First-principles data

[scalar-relativistic ωB97M-V] an isolated pair of neutral Kr and La atoms, lowest electronic state found, relative to the separate atoms (remark: not checked against measurements): two-body interaction energy at 0.8 Å separation = 592.6 eV, two-body interaction energy at 0.9 Å separation = 380.3 eV, two-body interaction energy at 1 Å separation = 256.1 eV, two-body interaction energy at 1.1 Å separation = 177.4 eV, two-body interaction energy at 1.2 Å separation = 124.8 eV, two-body interaction energy at 1.3 Å separation = 87.97 eV